DFT results

LiTlCa2O4 (I4/mmm) by r²SCAN => cell volume per atom 13.0 Å³ per atom
TiMoCrB6 (R3m), no spin by r²SCAN => cell volume per atom 8.5 Å³ per atom